Computed values

Q: What does r2SCAN with a full core hole give for an O atom (neighbours Zn at 1.95 Å (which has 4 O), Zn at 2.01 Å (5 O), Zn at 2.04 Å (4 O), Zn at 2.07 Å (4 O)) in amorphous In-Ga-Zn oxide (In:Ga:Zn = 5:1:6) (defect-free, quenched sample 5, 1 eV broadening, energy scale calibrated to ZnO's measured peak) (remark: such values missed their lab check; a learned potential made the glass)?
A: The onset of the O K-edge absorption (where the cross-section reaches 0.25 Mb) is 532.13 eV, the centroid of the O K-edge absorption (over 528 to 548 eV) is 538.13 eV, the peak energy of the O K-edge absorption (1st of 2 peaks) is 535.2 eV and the peak energy of the O K-edge absorption (2nd of 2 peaks) is 546.4 eV.

Q: What does HSE06 on r2SCAN geometries give for 2H-CdS (P6₃mc) doped with I at 6.25% of the S sites (1.2×10²¹ I per cm³) (neutral dopants in a periodic supercell, lattice constants fixed at the undoped r2SCAN+rVV10 values, without SOC) (remark: this method missed its lab check)?
A: The Fermi level above the valence band edge is 3.453 eV, the rise of the absorption edge is 1.495 eV, the optical effective mass of the electrons is 0.478 m_e and the unscreened plasma energy is 1.90 eV.

Task: estimate the transition-state theory on r2SCAN+rVV10 with PBEsol's prefactor result for a single Sn adatom at a square-microfacet (A-type) step on the Ti(0001) surface (remark: this method missed its lab check on barriers).
Answer: rate per path of descending the step by a hop (25 °C) 1.8e-06 s⁻¹, rate per path of descending the step by a hop (100 °C) 0.0085 s⁻¹, rate per path of descending the step by a hop (250 °C) 130 s⁻¹ and rate per path of descending the step by a hop (400 °C) 29000 s⁻¹

Task: estimate the GGA-PBEsol result for randomly placed Ru atoms on Al sites in Al$_{3}$Ru$_{2}$ (space group I4/mmm, tetragonal) (5% of Al sites or 3.0 defects per 100 total sites, initial magnetic moments parallel) (remark: relaxed without spin).
Answer: density of states at the Fermi level 0.40 states/(eV atom)

Task: estimate the optB88-vdW//rev-vdW-DF2 result for the reaction Ru(CH2CHCHCH2)(PhEt)* → Ru(CH2CHCCH2)(PhEt)* + H* on Ru(10-15) precovered with 11.8 H per nm² (1.69 nm² cell, PhEt: ethylbenzene) (remark: the same calculation in rev-vdW-DF2 missed its lab check on clean surfaces' barriers; it binds differently on the clean surface).
Answer: energy of the transition state less that on the clean surface, both relative to the gas 1.72 eV

Task: estimate the r2SCAN ΔSCF on r2SCAN+rVV10 geometries result for a C atom (in a molecule with no bond to the surface; bonded to 2 H and 2 C) of intact adsorbed (3-aminopropyl)triethoxysilane on Si$_{3}$N$_{4}$(0001) (β phase, NH$_{2}$: 6.0 nm⁻², NH: 6.0 nm⁻²) (adsorbed at a surface density of 0.67 × 10¹⁴ per cm²) (remark: its lab check passed, but had no case like this).
Answer: core-level C 1s binding energy (from the vacuum level of the adsorbate-free surface, calibrated to one measured line) 289.34 eV

Q: What does r²SCAN give for an In atom (bonded to 5 O and 1 H; to 6 O without the defect; 2.33 Å from the defect) at an O vacancy holding one H (charge +1; as H on metal; the missing O was bonded to 4 In; nearest metals In at 2.2 Å, In at 2.2 Å, In at 2.4 Å, In at 2.6 Å and In at 3.6 Å) in amorphous In-Ga oxide (In:Ga = 2:1) (remark: not checked against measurements; a learned potential made the glass; without the cell's charged background, about 0.2 eV higher per unit of positive charge; with the core hole its sign may differ)?
A: The initial-state In 1s binding-energy shift (relative to its element's mean in the defect-free film) is 0.54 eV and the initial-state In 1s binding-energy shift (relative to the same atom without the defect) is 0.50 eV.

Q: What does HSE give for Si$_\text{C}$-v$_\text{C}$ in 4H-silicon carbide (space group P6$_{3}$mc, hexagonal) (C h site and C k site, spin polarization 1 μB at q=+1, 0 μB at q=0, metastable atomic arrangement at q=+1)?
A: The transition level above valence band (+1/0) is 1.26 eV and the transition level below conduction band (+1/0) is 1.88 eV.

Task: estimate the PBEsol at r2SCAN's lattice result for O$_\text{F}$ in cubic calcium fluoride (charge -1, Td symmetry, local vibrational mode: the only one, 3-fold degenerate).
Answer: harmonic wavenumber 471 cm-1

Q: What does HSE give for Ti$_\text{i}$ in cubic scandia?
A: The distance from the Ti atom to its nearest neighbour, O (charge +4) is 1.91 Å, the distance from the Ti atom to its nearest neighbour, O (charge +3) is 1.99 Å, the distance from the Ti atom to its nearest neighbour, O (charge +2) is 2.10 Å, the distance from the Ti atom to its nearest neighbour, O (charge +1) is 2.15 Å, the distance from the Ti atom to its nearest neighbour, O (charge 0) is 2.15 Å and the distance from the Ti atom to its nearest neighbour, O (charge -1) is 2.18 Å.

Q: What does r2SCAN+rVV10 give for interstitial B at the coincidence interface of tetragonal MoSi2(110) with two sheets of graphene (most stable interstitial site, one solute atom per 0.71 nm², matched at 4:13 surface cells, rotated by 13.9°, graphene strained by 2.1% and 1.8%) (remark: not checked against measurements; an idealized interface, with no sites tried inside the graphene)?
A: The segregation energy from an interstitial site in bulk MoSi2 (negative if bound) is -1.46 eV.

Task: estimate the HSE result for self-trapped holes (a peroxide at charge +2) in amorphous In-Zn oxide (In:Zn = 5:1) (on atoms within a few Å of an O site at the VBM, initial O–In bond lengths 2.16, 2.16, 2.25 and 2.49 Å) (remark: a learned potential made the glass; not checked against measurements, and a related check on crystals missed; one site in one model).
Answer: transition level below conduction band (+2/0) 1.09 eV and transition level above valence band (+2/0) 0.93 eV

Task: estimate the r2SCAN with half a core hole result for an O atom (neighbours Ga at 2.01 Å (which has 5 O), In at 2.04 Å (5 O), Ga at 2.08 Å (5 O), Ga at 2.18 Å (5 O)) in amorphous In-Ga-Zn oxide (In:Ga:Zn = 2:3:1) (defect-free, quenched sample 1, 1 eV broadening, energy scale calibrated to ZnO's measured peak) (remark: such values missed their lab check; a learned potential made the glass).
Answer: onset of the O K-edge absorption (where the cross-section reaches 0.25 Mb) 532.15 eV, centroid of the O K-edge absorption (over 528 to 548 eV) 538.94 eV, peak energy of the O K-edge absorption (1st of 4 peaks) 534.4 eV, peak energy of the O K-edge absorption (2nd of 4 peaks) 538.1 eV, peak energy of the O K-edge absorption (3rd of 4 peaks) 540.6 eV and peak energy of the O K-edge absorption (4th of 4 peaks) 542.5 eV

Q: What does TASK give for O vacancy with added S near the amorphous Al$_{2}$O$_{3}$/amorphous InGaZn$_{4}$O$_{7}$ interface (at a depth of 0.2 Å in amorphous Al$_{2}$O$_{3}$ from interface 1) (remark: one site in one model; shallow levels aren't counted; the passivant doesn't stay bonded at the defect; includes a wider rearrangement of the stack; a more oxidized form may be more stable; a charge that is stable in HSE06 wasn't tried in r2SCAN)?
A: The stable charge with the Fermi level at the VBM of amorphous InGaZn4O7 is 6 e.

Q: What does RPBE at r2SCAN's lattice give for Mg$_\text{Zn}$-Li$_\text{i}$ in zincite (zinc oxide) (charge +1, Cs symmetry, local vibrational mode: the highest of 5) (remark: its lab check passed, but had no case like this; may lie within the host's longitudinal optical band)?
A: The harmonic wavenumber is 583 cm-1.

Task: estimate the RPBE ΔSCF on r2SCAN+rVV10 geometries result for a surface Al atom (bonded to 7 Al, and to O of the adsorbate; 0.2 Å above the adsorbate-free surface's top heavy atom) beside intact adsorbed HCOOH on bare (111)-oriented aluminum surface (adsorbed at a surface density of 0.91 × 10¹⁴ per cm²) (remark: its lab check passed, but had no case like this).
Answer: core-level Al 2p3/2 binding energy (from the Fermi level, calibrated to one measured line) 72.90 eV and core-level Al 2p3/2 binding-energy shift (relative to the substrate's own line) 0.25 eV

Q: What does HSE06 (relaxed in HSE06) give for O-site Cl in amorphous In-Zn mixed oxide ([In]:[Zn] = 1:5) (E$_{F}$ = CBM, chemical-potential references ½Cl$_{2}$, ½O$_{2}$) (remark: a learned potential made the glass; not checked against measurements; the sites that gave a value needn't be typical; some sites trap no further electrons; some of its traps are shallow in r2SCAN, and may ionise in a larger cell)?
A: The standard deviation over sites of the formation energy (charge -1) is 1.11 eV.

Q: What does HSE06 ΔSCF on r2SCAN geometries give for an O atom (of a hydroxyl; neighbours Zn at 2.02 Å (which has 4 O), In at 2.11 Å (6 O); H at 0.973 Å; 0.97 Å from the defect) at interstitial H (charge -1; as a hydroxyl; nearest metals Zn at 2.6 Å, Ga at 2.7 Å, In at 2.7 Å, In at 2.7 Å and Zn at 3.1 Å) in amorphous indium gallium zinc oxide with an atomic ratio of In:Ga:Zn = 2:1:1 (remark: a learned potential made the glass; it may ionize in a larger cell; metals trap two of the electrons, and in HSE06 such forms are almost never as stable as charge +1; without the cell's charged background, about 0.2 eV higher per unit of positive charge)?
A: The core-level O 1s binding-energy shift (relative to its element's mean in the defect-free film) is 0.54 eV.

Task: estimate the RPBE//r2SCAN+rVV10 result for the etch step Cl(g) → Cl (on its neighbour Si), with none of the surface's bonds parted (the first reaction of Cl• near the Si-Si back bond of (*Ge)(*GeCl)(*Si)SiCl) on 2×1-reconstructed Si$_{0.5}$Ge$_{0.5}$(100) surface, one Cl per dimer atom (lateral cell area of 1.22 nm²) (remark: not checked against measurements; one random arrangement of the alloy; without the halogen atom's spin-orbit coupling).
Answer: adsorption energy before reaction (negative if bound) -0.13 eV

Task: estimate the ωB97M-V/C-PCM//B3LYP-D4 result for the aqueous cleavage of the Si-O bond of Si(C(CH3)3)(OH)2-OSiH3 (a cluster model of a low-k film or a silane's monolayer) by acid hydrolysis with H3O⁺ (1 M etchant, 3 more waters treated explicitly, associative channel) (remark: this method missed its lab check; in ωB97M-V/SMD it lies below a neighboring minimum, so is no barrier from that side; probably too high, as the hydronium must stay beside the bond).
Answer: Gibbs energy of the second transition state relative to the separated reactants (Si-O breaks, 25 °C) 94.0 kJ/mol

Q: What does HSE06 ΔSCF on HSE06+D3(BJ) geometries give for an Al atom (bonded to 4 O at 1.81 to 1.85 Å and 1 F at 2.04 Å; bonded to the added F; 3.0 Å into the amorphous Al2O3 from the interface) at an O dangling bond (backed by two Al) with F in place of the O (charge 0; 2.0 Å into the amorphous Al2O3 from the interface) in a stack of a-Al$_{2}$O$_{3}$/1L-MoS$_{2}$ heterostructure (remark: atoms' shifts narrowly missed their lab check; one small model of the interface; the frozen core made Al's shifts 12% off in test molecules)?
A: The core-level Al 2p binding-energy shift (relative to the mean line inside the amorphous Al2O3 without the defect) is 0.31 eV.

Task: estimate the LAK on r2SCAN geometries result for a Ga atom (neighbours O at 1.86, 1.90, 1.95 and 2.27 Å; H at 1.55 Å; nearest metal Ga at 2.86 Å; 1.55 Å from the defect) at an O vacancy holding one H (charge +1; as H on metal; the missing O was bonded to 2 Ga and 1 Zn; nearest metals Ga at 1.7 Å, Zn at 3.0 Å, Ga at 3.0 Å, Ga at 3.2 Å and Ga at 3.5 Å) in a-GaZnO (Ga:Zn = 2:1) (remark: such values missed their lab check; a learned potential made the glass; includes a lasting rearrangement of the glass).
Answer: quadrupole coupling C_Q of ⁷¹Ga -28.4 MHz and field-gradient asymmetry η 0.22

Task: estimate the r2SCAN+rVV10 on rescaled r2SCAN geometries result for I trapped at a vacancy of O in iridium oxide (space group P4$_{2}$/mnm, tetragonal) (I with 4 Ir and 6 O neighbors) (remark: not checked against measurements; the small cell strains the interstitial, raising its energy).
Answer: binding energy of interstitial I to the vacancy (positive if they attract, without zero-point energy) 4.74 eV and binding energy of interstitial I to the vacancy (positive if they attract, with zero-point energy from r2SCAN) 4.73 eV

Task: estimate the r²SCAN result for In on Si's site with added H near the interface of Si3N4 on Si(001) (3.9 Å into the Si from interface 1) (remark: one site in one model; not checked against measurements).
Answer: binding energy (positive if bound) relative to interstitial H 8.5 Å into the Si (Fermi level at the VBM of Si) 1.66 eV, binding energy (positive if bound) relative to interstitial H 8.5 Å into the Si (Fermi level at mid-gap of Si) 1.75 eV and binding energy (positive if bound) relative to interstitial H 8.5 Å into the Si (Fermi level at the CBM of Si) 1.47 eV